Relaxed structures from a DFT study of MeOH adsorbed on AlN(10-10), with one NH2 on each top Al and one H on each top N

They can include metastable forms and reference structures, such as a clean host or a free molecule. Learned potentials proposed many of the starting structures, and made any amorphous part.

A slab (Al48CH40N60O), relaxed in r2SCAN+rVV10 with the first 72 atoms held:
150
Lattice="10.556 0 0 -4.6852 8.7729 0 0 0 31" pbc="T T F"
H 1.182 0.505 5
H 3.92 1.971 5
H 6.657 3.428 5
H -1.161 4.895 5
H 1.577 6.352 5
H 4.315 7.818 5
H 2.739 0.37 5.476
H 5.476 1.83 5.475
H 8.215 3.294 5.476
H 0.396 4.754 5.475
H 3.135 6.218 5.476
H 5.872 7.679 5.476
N 1.778 0.233 5.77
N 4.515 1.695 5.77
N 7.253 3.156 5.771
N -0.566 4.62 5.77
N 2.173 6.081 5.771
N 4.91 7.544 5.77
H 8.093 1.277 6.665
H 0.274 2.738 6.665
H 3.012 4.201 6.665
H 5.75 5.662 6.665
H -2.068 7.125 6.665
H 0.67 8.586 6.665
Al 1.391 0.721 7.49
Al 4.128 2.183 7.49
Al 6.866 3.645 7.49
Al -0.952 5.107 7.49
Al 1.786 6.569 7.49
Al 4.524 8.031 7.49
N 8.298 0.921 7.607
N 0.48 2.384 7.607
N 3.218 3.846 7.607
N 5.955 5.308 7.607
N -1.863 6.77 7.607
N 0.875 8.232 7.607
N 3.023 0.95 8.423
N 5.761 2.412 8.423
N -2.057 3.875 8.423
N 0.681 5.337 8.423
N 3.418 6.799 8.423
N -4.4 8.261 8.423
Al 6.633 0.752 8.457
Al 9.371 2.214 8.457
Al 1.553 3.676 8.457
Al 4.29 5.138 8.457
Al 7.028 6.6 8.457
Al -0.79 8.062 8.457
Al 0.003 0.001 10.213
N 6.924 0.212 10.232
Al 2.741 1.463 10.213
N -0.894 1.674 10.232
Al 5.479 2.925 10.213
N 1.843 3.136 10.232
Al -2.339 4.387 10.213
N 4.581 4.598 10.232
Al 0.398 5.849 10.213
N -3.237 6.06 10.232
Al 3.136 7.311 10.213
N -0.499 7.522 10.232
Al 5.278 0.001 11.131
N 1.648 0.213 11.116
Al 8.016 1.463 11.131
N 4.386 1.676 11.116
Al 0.198 2.925 11.131
N 7.124 3.138 11.116
Al 2.936 4.387 11.131
N -0.695 4.6 11.116
Al 5.673 5.849 11.131
N 2.043 6.062 11.116
Al -2.145 7.311 11.131
N 4.781 7.524 11.116
Al 1.369 0.731 12.906
N 8.295 0.945 12.921
Al 4.107 2.195 12.904
N 0.477 2.405 12.922
Al 6.845 3.655 12.905
N 3.213 3.869 12.92
Al -0.972 5.118 12.904
N 5.951 5.33 12.918
Al 1.767 6.581 12.908
N -1.866 6.793 12.918
Al 4.501 8.043 12.907
N 0.874 8.255 12.919
Al 6.651 0.731 13.826
N 3.016 0.945 13.804
Al -1.167 2.19 13.825
N 5.751 2.403 13.801
Al 1.568 3.655 13.824
N -2.062 3.864 13.8
Al 4.305 5.121 13.821
N 0.674 5.327 13.803
Al -3.513 6.581 13.817
N 3.412 6.796 13.814
Al -0.772 8.043 13.818
N 6.146 8.254 13.808
Al 10.545 0.016 15.587
N 6.933 0.223 15.617
Al 2.726 1.488 15.578
N -0.888 1.673 15.621
Al 5.458 2.948 15.573
N 1.845 3.144 15.619
Al 8.198 4.409 15.57
N 4.582 4.605 15.607
Al 0.386 5.868 15.577
N -3.232 6.064 15.601
Al 3.12 7.338 15.595
N -0.486 7.525 15.601
N 1.666 0.185 16.408
N 4.389 1.657 16.43
N 7.119 3.129 16.41
N -0.693 4.577 16.427
N 2.045 6.042 16.432
N 4.789 7.501 16.448
Al 0.209 2.908 16.547
Al 2.953 4.385 16.544
Al 5.697 5.823 16.542
Al -2.118 7.29 16.523
Al 0.609 8.755 16.546
Al 8.025 1.473 16.554
H 6.91 3.499 17.348
H 1.507 0.443 17.384
H 4.19 1.983 17.381
H -0.914 4.924 17.368
H 1.83 6.423 17.366
H 4.683 7.795 17.424
N 8.233 1.184 18.328
N 0.57 2.483 18.315
N 3.296 3.921 18.284
N 6.077 5.282 18.251
N -1.788 6.806 18.256
N 0.978 8.235 18.261
H 7.019 5.526 18.548
H 1.498 2.789 18.608
H 4.274 3.951 18.558
H -0.832 6.862 18.584
H 1.872 8.61 18.578
H 9.005 0.716 18.784
H 0.442 0.914 18.882
H 7.711 1.712 19.012
H -0.106 2.853 18.976
H 2.777 4.367 19.031
H 5.455 5.564 18.998
H -2.386 7.209 18.967
H 0.305 8.409 18.997
O -4.353 8.714 19.151
C -4.156 8.609 20.547
H 6.359 7.552 20.82
H 1.505 0.233 20.852
H 10.307 0.363 21.113

A slab (Al48CH40N60O), relaxed in r2SCAN+rVV10 with the first 72 atoms held:
150
Lattice="10.556 0 0 -4.6852 8.7729 0 0 0 31" pbc="T T F"
H 1.182 0.505 5
H 3.92 1.971 5
H 6.657 3.428 5
H -1.161 4.895 5
H 1.577 6.352 5
H 4.315 7.818 5
H 2.739 0.37 5.476
H 5.476 1.83 5.475
H 8.215 3.294 5.476
H 0.396 4.754 5.475
H 3.135 6.218 5.476
H 5.872 7.679 5.476
N 1.778 0.233 5.77
N 4.515 1.695 5.77
N 7.253 3.156 5.771
N -0.566 4.62 5.77
N 2.173 6.081 5.771
N 4.91 7.544 5.77
H 8.093 1.277 6.665
H 0.274 2.738 6.665
H 3.012 4.201 6.665
H 5.75 5.662 6.665
H -2.068 7.125 6.665
H 0.67 8.586 6.665
Al 1.391 0.721 7.49
Al 4.128 2.183 7.49
Al 6.866 3.645 7.49
Al -0.952 5.107 7.49
Al 1.786 6.569 7.49
Al 4.524 8.031 7.49
N 8.298 0.921 7.607
N 0.48 2.384 7.607
N 3.218 3.846 7.607
N 5.955 5.308 7.607
N -1.863 6.77 7.607
N 0.875 8.232 7.607
N 3.023 0.95 8.423
N 5.761 2.412 8.423
N -2.057 3.875 8.423
N 0.681 5.337 8.423
N 3.418 6.799 8.423
N -4.4 8.261 8.423
Al 6.633 0.752 8.457
Al 9.371 2.214 8.457
Al 1.553 3.676 8.457
Al 4.29 5.138 8.457
Al 7.028 6.6 8.457
Al -0.79 8.062 8.457
Al 0.003 0.001 10.213
N 6.924 0.212 10.232
Al 2.741 1.463 10.213
N -0.894 1.674 10.232
Al 5.479 2.925 10.213
N 1.843 3.136 10.232
Al -2.339 4.387 10.213
N 4.581 4.598 10.232
Al 0.398 5.849 10.213
N -3.237 6.06 10.232
Al 3.136 7.311 10.213
N -0.499 7.522 10.232
Al 5.278 0.001 11.131
N 1.648 0.213 11.116
Al 8.016 1.463 11.131
N 4.386 1.676 11.116
Al 0.198 2.925 11.131
N 7.124 3.138 11.116
Al 2.936 4.387 11.131
N -0.695 4.6 11.116
Al 5.673 5.849 11.131
N 2.043 6.062 11.116
Al -2.145 7.311 11.131
N 4.781 7.524 11.116
Al 1.37 0.733 12.907
N 8.295 0.944 12.918
Al 4.107 2.196 12.906
N 0.476 2.405 12.921
Al 6.845 3.656 12.908
N 3.213 3.868 12.92
Al -0.974 5.117 12.905
N 5.952 5.33 12.92
Al 1.766 6.58 12.905
N -1.868 6.791 12.918
Al 4.505 8.043 12.905
N 0.871 8.254 12.919
Al 6.648 0.735 13.815
N 3.017 0.946 13.807
Al -1.17 2.192 13.825
N 5.752 2.406 13.809
Al 1.569 3.653 13.825
N -2.064 3.867 13.807
Al 4.307 5.115 13.824
N 0.674 5.328 13.801
Al -3.512 6.579 13.824
N 3.413 6.791 13.801
Al -0.778 8.043 13.815
N -4.406 8.254 13.807
Al -0.003 0.023 15.585
N 6.928 0.22 15.602
Al 2.727 1.484 15.587
N -0.893 1.674 15.614
Al 5.465 2.946 15.589
N 1.848 3.137 15.616
Al 8.197 4.404 15.585
N 4.582 4.597 15.614
Al 0.377 5.869 15.571
N -3.237 6.062 15.614
Al 3.128 7.339 15.572
N -0.506 7.525 15.602
N 1.665 0.193 16.437
N 4.396 1.652 16.438
N 7.13 3.112 16.436
N -0.687 4.579 16.423
N 2.05 6.047 16.409
N 4.792 7.506 16.426
Al 8.031 1.447 16.546
Al 2.944 4.376 16.55
Al -2.138 7.291 16.545
Al 0.61 8.743 16.508
Al 0.209 2.904 16.551
Al 5.685 5.828 16.551
H 1.437 0.573 17.369
H 4.254 1.9 17.425
H 6.95 3.504 17.372
H -0.831 4.942 17.372
H 1.862 6.394 17.353
H 4.57 7.827 17.375
N 8.284 0.905 18.276
N 0.528 2.359 18.267
N 3.087 4.054 18.326
N 5.978 5.274 18.268
N -1.831 6.759 18.271
N 0.848 8.294 18.28
H 9.228 0.924 18.642
H 1.358 2.824 18.633
H -2.385 5.988 18.623
H 0.331 7.496 18.634
H 1.799 8.288 18.637
H 5.187 4.769 18.657
H 3.595 3.31 18.793
H 7.677 1.256 19.007
H -0.203 2.474 18.957
H 2.86 4.766 19.005
H 6.263 5.952 18.963
H -1.765 7.441 19.015
H 4.867 0.84 19.131
O 4.444 1.655 19.544
H 2.531 0.861 19.856
C 3.413 1.214 20.409
H 3.097 2.056 21.026
H 3.762 0.416 21.075

A slab (Al48CH40N60O), relaxed in r2SCAN+rVV10 with the first 72 atoms held:
150
Lattice="10.556 0 0 -4.6852 8.7729 0 0 0 31" pbc="T T F"
H 1.182 0.505 5
H 3.92 1.971 5
H 6.657 3.428 5
H -1.161 4.895 5
H 1.577 6.352 5
H 4.315 7.818 5
H 2.739 0.37 5.476
H 5.476 1.83 5.475
H 8.215 3.294 5.476
H 0.396 4.754 5.475
H 3.135 6.218 5.476
H 5.872 7.679 5.476
N 1.778 0.233 5.77
N 4.515 1.695 5.77
N 7.253 3.156 5.771
N -0.566 4.62 5.77
N 2.173 6.081 5.771
N 4.91 7.544 5.77
H 8.093 1.277 6.665
H 0.274 2.738 6.665
H 3.012 4.201 6.665
H 5.75 5.662 6.665
H -2.068 7.125 6.665
H 0.67 8.586 6.665
Al 1.391 0.721 7.49
Al 4.128 2.183 7.49
Al 6.866 3.645 7.49
Al -0.952 5.107 7.49
Al 1.786 6.569 7.49
Al 4.524 8.031 7.49
N 8.298 0.921 7.607
N 0.48 2.384 7.607
N 3.218 3.846 7.607
N 5.955 5.308 7.607
N -1.863 6.77 7.607
N 0.875 8.232 7.607
N 3.023 0.95 8.423
N 5.761 2.412 8.423
N -2.057 3.875 8.423
N 0.681 5.337 8.423
N 3.418 6.799 8.423
N -4.4 8.261 8.423
Al 6.633 0.752 8.457
Al 9.371 2.214 8.457
Al 1.553 3.676 8.457
Al 4.29 5.138 8.457
Al 7.028 6.6 8.457
Al -0.79 8.062 8.457
Al 0.003 0.001 10.213
N 6.924 0.212 10.232
Al 2.741 1.463 10.213
N -0.894 1.674 10.232
Al 5.479 2.925 10.213
N 1.843 3.136 10.232
Al -2.339 4.387 10.213
N 4.581 4.598 10.232
Al 0.398 5.849 10.213
N -3.237 6.06 10.232
Al 3.136 7.311 10.213
N -0.499 7.522 10.232
Al 5.278 0.001 11.131
N 1.648 0.213 11.116
Al 8.016 1.463 11.131
N 4.386 1.676 11.116
Al 0.198 2.925 11.131
N 7.124 3.138 11.116
Al 2.936 4.387 11.131
N -0.695 4.6 11.116
Al 5.673 5.849 11.131
N 2.043 6.062 11.116
Al -2.145 7.311 11.131
N 4.781 7.524 11.116
Al 1.369 0.733 12.906
N 8.296 0.944 12.924
Al 4.106 2.192 12.907
N 0.475 2.405 12.92
Al 6.845 3.654 12.905
N 3.213 3.867 12.918
Al -0.972 5.119 12.904
N 5.951 5.33 12.919
Al 1.766 6.582 12.905
N -1.866 6.794 12.919
Al 4.502 8.043 12.907
N 0.873 8.256 12.921
Al 6.651 0.729 13.828
N 3.01 0.943 13.809
Al -1.166 2.191 13.828
N 5.754 2.4 13.799
Al 1.568 3.655 13.821
N -2.061 3.864 13.798
Al 4.304 5.117 13.82
N 0.675 5.331 13.801
Al -3.513 6.583 13.817
N 3.41 6.793 13.808
Al -0.774 8.046 13.821
N -4.409 8.257 13.809
Al 10.54 0.017 15.588
N 6.938 0.21 15.626
Al 2.723 1.486 15.589
N -0.887 1.678 15.63
Al 5.457 2.942 15.572
N 1.838 3.139 15.609
Al -2.356 4.413 15.565
N 4.58 4.6 15.603
Al 0.388 5.877 15.572
N -3.229 6.069 15.6
Al 3.125 7.322 15.588
N -0.488 7.533 15.608
N 1.648 0.196 16.438
N 4.397 1.641 16.421
N 7.126 3.126 16.402
N -0.693 4.6 16.412
N 2.052 6.028 16.431
N 4.79 7.487 16.427
Al 8.022 1.463 16.541
Al 0.204 2.934 16.549
Al 2.955 4.354 16.547
Al 5.699 5.816 16.532
Al -2.124 7.295 16.531
Al 0.613 8.759 16.551
H 4.181 2.061 17.34
H 6.906 3.482 17.344
H 1.488 0.439 17.419
H -0.92 4.936 17.356
H 1.837 6.351 17.381
H 4.68 7.793 17.398
N 3.333 3.794 18.228
N 6.062 5.264 18.238
N 8.335 1.128 18.339
N 0.334 2.696 18.344
N -1.798 6.826 18.267
N 0.959 8.244 18.277
H 7.001 5.497 18.551
H -0.848 6.959 18.596
H 1.911 8.227 18.617
H 8.933 1.898 18.655
H 4.204 3.987 18.7
H 7.502 1.151 18.917
H 0.594 1.868 18.864
H 2.63 3.458 18.867
H 9.664 0.199 18.969
H 0.354 3.493 18.964
H 5.436 5.539 18.984
H -2.426 7.176 18.981
H 0.375 8.562 19.04
O 5.835 8.518 19.226
H 4.713 7.324 20.517
C 5.636 7.917 20.49
H 6.473 7.245 20.69
H 5.591 8.66 21.295

A slab (Al48CH40N60O), relaxed in r2SCAN+rVV10 with the first 72 atoms held:
150
Lattice="10.556 0 0 -4.6852 8.7729 0 0 0 31" pbc="T T F"
H 1.182 0.505 5
H 3.92 1.971 5
H 6.657 3.428 5
H -1.161 4.895 5
H 1.577 6.352 5
H 4.315 7.818 5
H 2.739 0.37 5.476
H 5.476 1.83 5.475
H 8.215 3.294 5.476
H 0.396 4.754 5.475
H 3.135 6.218 5.476
H 5.872 7.679 5.476
N 1.778 0.233 5.77
N 4.515 1.695 5.77
N 7.253 3.156 5.771
N -0.566 4.62 5.77
N 2.173 6.081 5.771
N 4.91 7.544 5.77
H 8.093 1.277 6.665
H 0.274 2.738 6.665
H 3.012 4.201 6.665
H 5.75 5.662 6.665
H -2.068 7.125 6.665
H 0.67 8.586 6.665
Al 1.391 0.721 7.49
Al 4.128 2.183 7.49
Al 6.866 3.645 7.49
Al -0.952 5.107 7.49
Al 1.786 6.569 7.49
Al 4.524 8.031 7.49
N 8.298 0.921 7.607
N 0.48 2.384 7.607
N 3.218 3.846 7.607
N 5.955 5.308 7.607
N -1.863 6.77 7.607
N 0.875 8.232 7.607
N 3.023 0.95 8.423
N 5.761 2.412 8.423
N -2.057 3.875 8.423
N 0.681 5.337 8.423
N 3.418 6.799 8.423
N -4.4 8.261 8.423
Al 6.633 0.752 8.457
Al 9.371 2.214 8.457
Al 1.553 3.676 8.457
Al 4.29 5.138 8.457
Al 7.028 6.6 8.457
Al -0.79 8.062 8.457
Al 0.003 0.001 10.213
N 6.924 0.212 10.232
Al 2.741 1.463 10.213
N -0.894 1.674 10.232
Al 5.479 2.925 10.213
N 1.843 3.136 10.232
Al -2.339 4.387 10.213
N 4.581 4.598 10.232
Al 0.398 5.849 10.213
N -3.237 6.06 10.232
Al 3.136 7.311 10.213
N -0.499 7.522 10.232
Al 5.278 0.001 11.131
N 1.648 0.213 11.116
Al 8.016 1.463 11.131
N 4.386 1.676 11.116
Al 0.198 2.925 11.131
N 7.124 3.138 11.116
Al 2.936 4.387 11.131
N -0.695 4.6 11.116
Al 5.673 5.849 11.131
N 2.043 6.062 11.116
Al -2.145 7.311 11.131
N 4.781 7.524 11.116
Al 1.368 0.733 12.907
N 8.297 0.944 12.919
Al 4.107 2.193 12.907
N 0.477 2.406 12.921
Al 6.845 3.657 12.904
N 3.214 3.867 12.922
Al -0.974 5.117 12.905
N 5.95 5.332 12.92
Al 1.766 6.58 12.904
N -1.867 6.792 12.918
Al 4.505 8.043 12.908
N 0.872 8.255 12.918
Al 6.651 0.733 13.818
N 3.013 0.944 13.808
Al -1.168 2.193 13.826
N 5.754 2.407 13.804
Al 1.57 3.652 13.825
N 8.489 3.865 13.801
Al 4.306 5.117 13.824
N 0.676 5.326 13.799
Al -3.514 6.583 13.821
N 3.411 6.789 13.803
Al -0.775 8.043 13.817
N -4.406 8.258 13.814
Al -0.013 0.027 15.595
N 6.937 0.214 15.601
Al 2.727 1.478 15.587
N -0.886 1.685 15.618
Al 5.463 2.95 15.578
N 1.849 3.135 15.621
Al 8.196 4.41 15.573
N 4.583 4.606 15.619
Al 0.38 5.871 15.569
N -3.237 6.067 15.607
Al 3.124 7.33 15.577
N -0.494 7.526 15.601
N 1.656 0.19 16.448
N 4.403 1.647 16.408
N 7.127 3.119 16.43
N -0.699 4.591 16.409
N 2.045 6.039 16.427
N 4.782 7.505 16.433
Al 8.032 1.445 16.547
Al 2.947 4.37 16.547
Al 5.691 5.847 16.544
Al -2.121 7.285 16.541
Al 0.62 8.752 16.523
Al 0.207 2.935 16.553
H -0.908 4.959 17.348
H 1.553 0.484 17.424
H 4.244 1.905 17.385
H 6.928 3.446 17.381
H 1.823 6.387 17.368
H 4.568 7.886 17.366
N 8.4 0.924 18.262
N 0.413 2.651 18.328
N 3.307 3.944 18.315
N 6.033 5.382 18.285
N -1.743 6.744 18.25
N 0.951 8.266 18.255
H -0.8 6.984 18.549
H 9.294 1.3 18.58
H 4.236 4.248 18.607
H 7.01 5.411 18.56
H 1.908 8.324 18.582
H 1.177 2.177 18.79
H 3.172 2.373 18.881
H 7.727 1.098 18.997
H -0.112 3.182 19.009
H 2.632 4.315 18.975
H 5.512 5.828 19.03
H -2.365 7.027 18.998
H 0.353 8.662 18.969
O 3.06 1.399 19.148
C 3.277 1.291 20.541
H 3.246 0.233 20.811
H 4.254 1.693 20.835
H 2.503 1.811 21.12
